First-principles data

| compound | space group | system | theory | remark | substitution energy E_sub [eV] |
|---|---|---|---|---|---|
| ordered Sn0.5Ge0.5S0.25Se1.75 | No. 6 | B_Ge center (next to 2 S and 4 Se), substituted fraction x = 1/4 | rVV10 | - | 0.12 |
| Li2MgCoF6 | R3 | Na substituting for Li (6-fold site), 1 in 8 | MS0 | doubtful: it includes the strain energy of another functional's geometry | 0.58 |
| Sr2Rh2Ga3 | C2/m | Ir substituting for Rh, 1 in 8 | SG4 | doubtful: it includes the strain energy of another functional's geometry | 0.26 |
| Mg3Au2Zn4 | C2/m | Cd substituting for Zn (next to 2 Au, 6 Mg and 2 Zn), 1 in 16 | DFT (LDA) | doubtful: it includes the strain energy of another functional's geometry | -0.47 |